- ZnGaAlS4 in I-4, Bi substituting for Zn, 1 in 5: r2SCAN ΔE_sub 3.5 eV
- Ag7Pd2 in P-62m, cadmium atom occupying a silver lattice site (13-fold site), 1 out of 21: PBEsol (remark: doubtful) ΔE_sub -0.5 eV
- MoZrCN in P3, niobium atom occupying a zirconium lattice site (3-fold site), 1 out of 9: TM (remark: doubtful: it includes the strain energy of another functional's geometry) ΔE_sub 0.3 eV
- monoclinic CaGe2O5, tantalum atom occupying a germanium lattice site (6-fold site), 1 out of 8: HSE06 (remark: doubtful: it includes the strain energy of another functional's geometry) ΔE_sub -2.3 eV
- Ga6AlP4As3 in Imm2, Sn substituting for P (site 2 of 4), 1 in 8: r2SCAN (remark: doubtful) ΔE_sub 2.1 eV
- Y6MoO12 in R-3, S substituting for O (next to 4 Y), 1 in 36: PBEsol (remark: doubtful: the cell isn't fully relaxed) ΔE_sub 4.6 eV
- FeIr3 in P4/mmm, Y substituting for Ir (site 2 of 2), 1 in 24: r2SCAN (remark: doubtful: it includes the strain energy of another functional's geometry) ΔE_sub 0.1 eV
- Pb8STe7 in P-1, antimony atom occupying a lead lattice site (site 2 of 4), 1 out of 16: r2SCAN ΔE_sub 1.7 eV
- TiAg3F7 in R3m, vanadium atom occupying a titanium lattice site, 1 out of 4: optB88-vdW (remark: doubtful: it includes the strain energy of another functional's geometry) ΔE_sub 3.1 eV
- ScFrSe2 in P63/mmc, radium atom occupying a francium lattice site, 1 out of 8: r2SCAN+rVV10 (remark: doubtful) ΔE_sub -0.2 eV
- Ta2MoN3 in P-6m2, As substituting for N (next to 6 Ta), 1 in 12: vdW-DF-C09 (remark: doubtful: it includes the strain energy of another functional's geometry) ΔE_sub 6.1 eV
- Al5PSb4 in Cm, sulfur atom occupying a phosphorus lattice site, 1 out of 5: HSE06 (remark: doubtful: it includes the strain energy of another functional's geometry) ΔE_sub 0.5 eV
- CePt2 in Fd-3m, Ni substituting for Pt, 1 in 16: PBEsol ΔE_sub 0.8 eV
- Ga3In2P2Sb3 in Cm, magnesium atom occupying an indium lattice site (next to 2 P and 2 Sb), 1 out of 6: PET-MAD-S 1.6 (machine-learned potential) ΔE_sub -0.4 eV
- Sn7Ge6Si3 in Pm, Pb substituting for Sn (site 1 of 7), 1 in 14: MACE-MPA-0 (machine-learned potential) ΔE_sub 0.5 eV
- RhRu3 in P63/mmc, platinum atom occupying a ruthenium lattice site, 1 out of 18: vdW-DF2 (remark: doubtful: it includes the strain energy of another functional's geometry) ΔE_sub 0.2 eV
- BiGaIr2Nb2 in Fdd2, osmium atom occupying an iridium lattice site, 1 out of 8: PBEsol ΔE_sub 1.5 eV
- Ni2La2SbP in P-6m2, platinum atom occupying a nickel lattice site (next to 3 Sb), 1 out of 8: HSE06 (remark: doubtful: it includes the strain energy of another functional's geometry) ΔE_sub -0.8 eV
- Rh2HgPdO6 in Cmmm, fluorine atom occupying an oxygen lattice site (2-fold site), 1 out of 18: rMS-RPBEl (remark: doubtful: it includes the strain energy of another functional's geometry) ΔE_sub -1.4 eV
- Ag5Y in F-43m, indium atom occupying a silver lattice site (6-fold site), 1 out of 20: HSE06 ΔE_sub -0.5 eV
- hexagonal GaYO3 in P63cm, titanium atom occupying an yttrium lattice site (site 1 of 2), 1 out of 6: r2SCAN (remark: doubtful: the run may have ended in a false, metastable or unconverged electronic or spin state) ΔE_sub 2.7 eV
- GaCoMn2 in F-43m, copper atom occupying a cobalt lattice site, 1 out of 8: PET-OMat-S (machine-learned potential) ΔE_sub 0.6 eV
- Ga7As5Sb2 in Cm, tellurium atom occupying an antimony lattice site (site 1 of 2), 1 out of 6: PBEsol+D3 (remark: doubtful: it includes the strain energy of another functional's geometry) ΔE_sub 0.1 eV
- Ga2Ti3N in P4132, phosphorus atom occupying a nitrogen lattice site, 1 out of 4: BEEF-vdW ΔE_sub 1.5 eV
- LaV2Si2C in P4/mmm, Pb substituting for Si, 1 in 8: HSE06 ΔE_sub 1.9 eV
- Rh6WV in P-6m2, niobium atom occupying a vanadium lattice site, 1 out of 6: HSE06 (remark: doubtful: it includes the strain energy of another functional's geometry) ΔE_sub -0.8 eV
- Al4SrO7 in C2/c, rubidium atom occupying a strontium lattice site, 1 out of 4: WC (remark: doubtful: it includes the strain energy of another functional's geometry) ΔE_sub 5.4 eV
- AuCs4HCl2 in P2/m, oxygen atom occupying a chlorine lattice site (site 1 of 2), 1 out of 8: MACE-MPA-0 (machine-learned potential) ΔE_sub 1.5 eV
- TiNb2C3 in C2/m, nitrogen atom occupying a carbon lattice site (site 1 of 2), 1 out of 18: r2SCAN+rVV10 ΔE_sub -1.5 eV
- Al3Ru2 in I4/mmm, germanium atom occupying a ruthenium lattice site, 1 out of 10: MACE-MPA-0 (machine-learned potential) ΔE_sub 2.4 eV
- fluorite-type CoSi2 in Fm-3m, palladium atom occupying a silicon lattice site, 1 out of 32: vdW-DF3-opt1 (remark: doubtful) ΔE_sub 1.3 eV
- Zn2HgTe3 in Cc, copper atom occupying a zinc lattice site (site 2 of 2), 1 out of 12: PBEsol ΔE_sub 1.0 eV